Computed values

- γ′-Ni3Al, point defect Li(Ni), substitution level 1/24: GGA-PBEsol ΔE_sub 0.51 eV
- MgCu2SiS4 (space group Pmn21), Pb substituting for Si, 1 in 4: vdW-DF-cx (remark: doubtful: it includes the strain energy of another functional's geometry) ΔE_sub 2.22 eV
- La3BiO7 (space group Cmcm, No. 63), point defect Lu(La) (7-fold site), substitution level 1/12: r²SCAN+D3(BJ) (remark: doubtful: it includes the strain energy of another functional's geometry) ΔE_sub -0.13 eV
- CaRhGa3 (space group I4mm), Si substituting for Ga (8-fold site), 1 in 15: r²SCAN ΔE_sub -0.05 eV